formula & symmetry & system & method & remark & result \\
\hline
hexagonal boron nitride (BN) & P6$_{3}$mc, hexagonal & B4 structure, tensile axis ∥ [0001], uniaxial stress state & DFT-r2SCAN & on a k-mesh that may miss the band edges & theoretical E$_{g}$ at 10% strain in tension 5.53 eV; theoretical E$_{g}$ at 12.5% strain in tension 4.98 eV \\
MgZnSe2 & P-4m2 & Ag on Zn's site, an ordered alloy & r2SCAN+rVV10 & - & Bader charge of the Ag atom in charge state -1 0.29 e \\
the reaction SiCl3N(C(CH3)(NCH3))(CH3)* → SiCl2N(C(CH3)(NCH3))(CH3)* + Cl* on Co/Si-terminated CoSi2(110) & - & - & harmonic transition-state theory on rev-vdW-DF2 & this method missed its lab check on barriers; a lower, chelated state may have been missed; the saddle is mainly another motion than the bond's breaking & log10 k$_{fwd}$ (s⁻¹) at 200 °C 7.4; log10 k$_{fwd}$ (s⁻¹) at 300 °C 8.1; log10 k$_{fwd}$ (s⁻¹) at 400 °C 8.6 \\
tetragonal P42/nmc Hf$_{0.25}$Zr$_{0.75}$O$_{2}$ with Sr substituting 6.25% of the cation sites and charge-compensating vacancies on 3.12% of the O sites & - & 0 GPa, Zr$_{23}$Hf$_{7}$Sr$_{2}$O$_{62}$ quasirandom supercell, single configuration & r2SCAN+rVV10 & this method missed its lab check; the tetragonal cell is distorted, and is tetragonal only on average; nearer to cubic than to tetragonal & direction-averaged clamped-strain static permittivity 32.2; lowest eigenvalue of the clamped static dielectric tensor 27.2; intermediate principal value of the clamped static dielectric tensor 29.5; largest principal static dielectric constant at fixed strain 40.0 \\
anatase titania & - & Bi substitutional on Ti (Bi$_\text{Ti}$), charge 0, spin 1/2, about D2d symmetry, nucleus: Ti with 6 O at 1.93 to 1.97 Å, 3.17 Å from the atom with the most spin, mean of 4 alike & DFT-HSE06 & this charge is never the stable one & d-orbital spin population in the atom's PAW sphere 0.012 electrons \\
Si(111) with a full monolayer of H, one bound to each top Si atom & - & surface Si atom (bonded to H and 3 Si; 0.9 Å below the adsorbate-free surface's top heavy atom) beside reacted SOCl2 (split into ClOS (on Si) and Cl (on Si)), surface coverage 0.87 nm⁻² & HSE06 ΔSCF on r2SCAN+rVV10 geometries & its lab check passed, but had no case like this; other products may be lower & Si 2p3/2 binding energy (referenced to the vacuum level of the adsorbate-free surface, calibrated to one measured line) 104.15 eV; E$_{B}$(Si 2p3/2) − E$_{B}$(substrate Si 2p3/2) 0.09 eV \\
gaseous RhCp(OH2) & - & name: aqua(cyclopentadienyl)rhodium & binary-encounter-Bethe (BEB) theory on G0W0 levels//ωB97X-D3(BJ) & not checked against measurements & maximum total electron ionization cross section σ$_{max}$ 24.6 Å²; electron energy at which the ionization cross section peaks 70 eV \\
GaN(0001) with 3 F per 4 outermost Ga atoms & - & ligand transfer F* + SiHCl(CH3)2 → Cl* + SiHF(CH3)2, which hands Cl to a top Ga atom (originally bonded to 3 N and 3 F), lateral cell area of 1.40 nm² & transition-state theory on r2SCAN+rVV10 & this method missed its lab check on barriers; a barrierless path may exist; a higher saddle may lie on the way; the polar slab has an unscreened field; the products lie above the transition state & log10(k/s⁻¹) from the adsorbed state at 150 °C 6.8; log10(k/s⁻¹) from the adsorbed state at 250 °C 7.8; log10(k/s⁻¹) from the adsorbed state at 350 °C 8.5 \\